At the DFT-PBEsol level, Ta self-diffusion along the Σ11 (332)[1-10] symmetric tilt grain boundary in bcc Ta (remark: the same calculation in r2SCAN missed its lab check) shows an E$_m$(V_Ta) along [1$\bar{1}$0] of 1.14 eV, an E$_m$(V_Ta) along [11$\bar{3}$] of 0.55 eV, a diffusion barrier of the Ta self-interstitial along [1$\bar{1}$0] of 0.66 eV and a diffusion barrier of the Ta self-interstitial along [11$\bar{3}$] of 0.73 eV.